According to r²SCAN, the HfSiO<sub>4</sub> (100) surface in P-42<sub>1</sub>m (9.0 Å film) has an electron affinity (EA) of 2.54 eV.
At the PBE level, the ordered Ga<sub>0.4</sub>Al<sub>0.6</sub>As (100) surface in I-4m2 (4.1 Å film) shows an electron affinity (EA) of 3.71 eV.
According to PBE, the In<sub>3</sub>PAs<sub>2</sub> (11-20) surface in P3m1 (8.6 Å film) has an electron affinity (EA) of 4.08 eV.
At the PBE+D3(BJ) level, a two-dimensional (2D) nanosheet of Sn<sub>3</sub>Se<sub>5</sub>S in R3 (1 layer) (remark: doubtful) shows an electron affinity (EA) of 5.21 eV.
According to LDA, the PbSnO<sub>2</sub> (11-20) surface in R3m (7.6 Å film) has an electron affinity (EA) of 3.62 eV.
At the PBE level, the SnCdSeTe (11-20) surface in R3m (6.5 Å film) shows an electron affinity (EA) of 3.55 eV.
According to LDA, a sheet of HfTi3N4Cl4 in Cmm2 (1 layer) (remark: doubtful) has an electron affinity (EA) of 5.84 eV.
At the PBEsol level, a two-dimensional (2D) nanosheet of ordered SnSTe<sub>0.25</sub>Se<sub>0.75</sub> (remark: doubtful) shows an electron affinity (EA) of 5.55 eV.
According to LDA, the SnO<sub>2</sub> (0001) surface in P3<sub>2</sub>21 (6.3 Å film) has an electron affinity (EA) of 6.48 eV. In experiments on SnO2 (P42/mnm), the electron affinity is 4.3 eV.
According to PBE0@PBE, a two-dimensional (2D) nanosheet of ordered Hf<sub>0.5</sub>Zr<sub>0.5</sub>Se<sub>2</sub> in C2/m (2 layers) (remark: doubtful: the step to a band edge, which was taken from another method's bands, may not hold here) has an electron affinity (EA) of 4.50 eV.
According to HSE06@PBE, a two-dimensional (2D) nanosheet of P has an electron affinity (EA) of 3.96 eV.
At the rev-vdW-DF2 level, the YSc<sub>4</sub>N<sub>5</sub> (100) surface in C2/m (14.1 Å film) shows an electron affinity (EA) of 3.82 eV.
At the optB88-vdW level, the zinc-blende InBi (110) surface (11.8 Å film) shows an electron affinity (EA) of 4.20 eV.
At the HSE03 level, the C<sub>2</sub>Si (11-20) surface in P3m1 (4.4 Å film) shows an electron affinity (EA) of 4.81 eV.
According to PBEsol, the ordered Sn<sub>0.5</sub>Ge<sub>0.5</sub>Se<sub>0.5</sub>Te<sub>0.5</sub> (11-20) surface in R3m (4.2 Å film) has an electron affinity (EA) of 3.91 eV.
According to PBEsol, the ordered Ba<sub>0.5</sub>Sr<sub>0.5</sub>FI (11-20) surface in R-3m (4.3 Å film) has an electron affinity (EA) of 2.20 eV.
According to PBE, the chalcopyrite CuGaS<sub>2</sub> (110) surface in I-42d (7.6 Å film) has an electron affinity (EA) of 4.09 eV.
According to r²SCAN, the zinc-blende Sn<sub>0.5</sub>Ge<sub>0.5</sub> (110) surface (11.0 Å film, hydrogen-capped) has an electron affinity (EA) of 4.05 eV.
At the HSE06@PBE level, a two-dimensional (2D) nanosheet of 1T-HfSe<sub>2</sub> in P-3m1 (2 layers) shows an electron affinity (EA) of 4.69 eV.
At the PBE+D3(BJ) level, a two-dimensional (2D) nanosheet of ordered BiSbSe<sub>1.5</sub>Te<sub>1.5</sub> in Pm (1 layer) (remark: doubtful) shows an electron affinity (EA) of 4.33 eV.
At the PBE level, the MgGeO<sub>3</sub> (100) surface in C2/m (18.5 Å film) shows an electron affinity (EA) of 5.05 eV.
According to PBEsol, the ordered Cd<sub>0.5</sub>Hg<sub>0.5</sub>S (100) surface in Pmn2<sub>1</sub> (6.2 Å film) has an electron affinity (EA) of 4.28 eV.
According to PBE, the ordered AlAs<sub>0.5</sub>P<sub>0.5</sub> (11-20) surface in P3m1 (9.9 Å film) has an electron affinity (EA) of 3.89 eV.
According to revPBE+D3(BJ), the (110) surface of InAlSb2 in I-42d (9.0 Å film) has an electron affinity (EA) of 3.63 eV.
At the PBE+SOC level, the wurtzite AlAs (11-20) surface (10.0 Å film) shows an electron affinity (EA) of 3.89 eV. When AlAs (F-43m) is measured, the electron affinity is 3.5 eV (300 K).
At the r²SCAN level, the (010) surface of In3PAsSb in Cm (4.4 Å film) shows an electron affinity (EA) of 3.52 eV.
According to LDA, a (11-20) thin film of Na<sub>2</sub>HCl (about 7 Å thick ({110} on the underlying cubic axes), with F for the outermost Cl) has an electron affinity (EA) of 1.31 eV.
At the HSE06@PBE level, a two-dimensional (2D) nanosheet of Bi<sub>2</sub>Te<sub>2</sub>S in R3m (2 layers) (remark: doubtful) shows an electron affinity (EA) of 3.92 eV.
According to HSE06, the A-type Sc<sub>2</sub>O<sub>3</sub> (0001) surface (22.2 Å film) has an electron affinity (EA) of 2.53 eV.
At the r2SCAN+D3(BJ) level, a two-dimensional (2D) nanosheet of 2H β-GaSe (3 layers) shows an electron affinity (EA) of 3.70 eV. As measured, GaSe (phase not stated) has an electron affinity of 3.35 eV.
At the PBE+D3(BJ) level, a two-dimensional (2D) nanosheet of ordered Bi<sub>2</sub>S<sub>1.5</sub>Te<sub>1.5</sub> in Cm (2 layers) (remark: doubtful) shows an electron affinity (EA) of 4.30 eV.
According to HSE06@PBE, the (11-20) surface of GaAlO3 in R3c (9.8 Å film) has an electron affinity (EA) of 4.43 eV.